1. elementary step CH2* → CH* + H* on I-covered Ir(111) with 5.8 preadsorbed I atoms per nm², 1.03 nm² cell: r²SCAN+rVV10//rev-vdW-DF2 (remark: the same calculation in rev-vdW-DF2 missed its lab check on clean surfaces' barriers; the saddle is mainly another motion than the bond's breaking; the clean surface's value is doubtful) TS energy shift, covered minus clean surface, gas-referenced 0.53 eV